Simulation summary

Si: silicon with 2 B added and 1 Si removed, structure 86a563 | r2SCAN | total energy change from the initial state -0.91 eV